Simulation summary

Crystal; Symmetry; Case; Method; Remark; Result
W₅Mo₂; #69; (001)-plane biaxial strain: +1.5%; EAM (force field); -; "E(ε) − E(0) 11.26 meV/atom; ⟨σ∥⟩ (tension positive) 7.367 GPa"
Zn₂SSe; #156; +1.5% axial strain in the [112̄0] direction; PBEsol+D3(BJ); -; "E(ε) − E(0) 1.033 meV/atom; uniaxial stress (tension positive) 1.046 GPa"
GaSbP₆; #160; (0001)-plane biaxial strain: -2%; PET-OMAD-S (machine-learned potential); -; "E(ε) − E(0) 6.020 meV/atom; ⟨σ∥⟩ (tension positive) -2.539 GPa"
Bi3SbTe6; -; sheet, +2.4% uniaxial strain along a shortest lattice vector; PBE; -; "E(ε) − E(0) 2.853 meV/atom; σ2D (uniaxial, tensile positive) 1.173 N/m"
Fe₈Co₇Ni; #123; +2% biaxial (001) strain at constant perpendicular cell length; MACE-MPA-0 (machine-learned potential); -; "E(ε) − E(0) 12.90 meV/atom; ⟨σ∥⟩ (tension positive) 8.515 GPa"
Sr₂TiSnO₆; #99; (001)-plane biaxial strain: +2.25%; MACE-MPA-0 (machine-learned potential); -; "E(ε) − E(0) 11.83 meV/atom; ⟨σ∥⟩ (tension positive) 6.126 GPa"
SnSi₂Ge₃; #119; (001)-plane biaxial strain: +1.5%; PBE; doubtful; E(ε) − E(0) 3.799 meV/atom
RhCuAl4; I422; +1% uniaxial strain along [001]; PET-OMAD-S (machine-learned potential); -; "E(ε) − E(0) 0.596 meV/atom; uniaxial stress (tension positive) 1.251 GPa"
MgCdGa₄O₈; #216; -2% axial strain in the [110] direction; PBEsol; -; "E(ε) − E(0) 2.662 meV/atom; uniaxial stress (tension positive) -3.741 GPa"
TiWO₅; #6; -2.4% axial strain in the [001] direction; PET-MAD-S 1.6 (machine-learned potential); -; "E(ε) − E(0) 2.583 meV/atom; uniaxial stress (tension positive) -3.064 GPa"
elemental selenium; #152; (0001)-plane biaxial strain: +2.4%; revPBE+D3(BJ); -; "E(ε) − E(0) 3.231 meV/atom; ⟨σ∥⟩ (tension positive) 0.866 GPa"
TiTaNbC3; P3m1; +0.75% biaxial strain in the (10-10) plane; MACE-MPA-0 (machine-learned potential); -; "E(ε) − E(0) 2.385 meV/atom; ⟨σ∥⟩ (tension positive) 4.624 GPa"
CoNiGeSi; #4; uniaxially strained by +2.4% along [100], zero transverse strain; PET-OMat-S (machine-learned potential); -; "E(ε) − E(0) 4.943 meV/atom; uniaxial stress (tension positive) 5.258 GPa"
HfTi₃O₈; #12; +1.5% shear, axes [100] and [010]; CHGNet 0.3.0 (machine-learned potential); -; "E(ε) − E(0) 0.683 meV/atom; τ 1.319 GPa"
α-tungsten monoboride; #141; -3% biaxial (001) strain at constant perpendicular cell length; MACE-MPA-0 (machine-learned potential); -; "E(ε) − E(0) 62.16 meV/atom; ⟨σ∥⟩ (tension positive) -33.50 GPa"
Ba₂SnTiO₆; #123; (110)-plane biaxial strain: +1.5%; PBEsol; -; "E(ε) − E(0) 5.493 meV/atom; ⟨σ∥⟩ (tension positive) 4.495 GPa"
hafnium zirconate; #115; -3% biaxial (001) strain at constant perpendicular cell length; PBE; -; "E(ε) − E(0) 38.70 meV/atom; ⟨σ∥⟩ (tension positive) -19.32 GPa"
AgI; Fm-3m; -0.8% biaxial strain in the (001) plane; PBE+D3; -; "E(ε) − E(0) 0.936 meV/atom; ⟨σ∥⟩ (tension positive) -0.685 GPa"
ZnCdTe2; P3m1; -2.25% uniaxial strain along [11-20]; PET-OMat-S (machine-learned potential); -; "E(ε) − E(0) 2.293 meV/atom; uniaxial stress (tension positive) -1.003 GPa"
BNT; #146; +0.8% axial strain in the [0001] direction; r²SCAN; -; "E(ε) − E(0) 0.386 meV/atom; uniaxial stress (tension positive) 1.306 GPa"
Cu6Sn5; C2/c; -1.5% biaxial strain in the (001) plane; MACE-MPA-0 (machine-learned potential); -; "E(ε) − E(0) 3.096 meV/atom; ⟨σ∥⟩ (tension positive) -1.854 GPa"
SnHfSiO₆; #3; +2% axial strain in the [010] direction; PET-OMAD-S (machine-learned potential); -; "E(ε) − E(0) 0.943 meV/atom; uniaxial stress (tension positive) 0.779 GPa"
Cu₇Al; #166; (112̄0)-plane biaxial strain: -2.4%; PET-MAD-S 1.6 (machine-learned potential); -; "E(ε) − E(0) 10.94 meV/atom; ⟨σ∥⟩ (tension positive) -6.062 GPa"
SiGe; #156; (0001)-plane biaxial strain: +2.4%; PET-OMAD-S (machine-learned potential); -; "E(ε) − E(0) 12.47 meV/atom; ⟨σ∥⟩ (tension positive) 3.799 GPa"
SiGe₇; #25; +1.5% shear, axes [100] and [010]; PBE; -; "E(ε) − E(0) 0.440 meV/atom; τ 0.503 GPa"
ScTaPd₆; #123; +3% axial strain in the [001] direction; CHGNet 0.3.0 (machine-learned potential); -; "E(ε) − E(0) 2.320 meV/atom; uniaxial stress (tension positive) 1.627 GPa"
delafossite copper aluminum dioxide; #166; (0001)-plane biaxial strain: +0.8%; WC; -; "E(ε) − E(0) 1.260 meV/atom; ⟨σ∥⟩ (tension positive) 2.716 GPa"
wurtzite magnesium telluride; -; +2% biaxial (0001) strain at constant perpendicular cell length; PBEsol; -; "E(ε) − E(0) 7.077 meV/atom; ⟨σ∥⟩ (tension positive) 1.579 GPa"
GaAlNP; Pmc21; +1.5% biaxial strain in the (001) plane; PBEsol; -; "E(ε) − E(0) 5.088 meV/atom; ⟨σ∥⟩ (tension positive) 3.587 GPa"
Ga₅As₂Sb₃; #160; (0001)-plane biaxial strain: +2%; PBEsol; -; "E(ε) − E(0) 7.513 meV/atom; ⟨σ∥⟩ (tension positive) 2.314 GPa"
Li3AsO4; Pmn21; +0.5% biaxial strain in the (001) plane; PET-OMAD-S (machine-learned potential); -; "E(ε) − E(0) 0.228 meV/atom; ⟨σ∥⟩ (tension positive) 0.699 GPa"
HgZnTe₂; #160; +3% shear, axes [11̄00] and [0001]; r²SCAN; -; "E(ε) − E(0) 1.453 meV/atom; τ 0.485 GPa"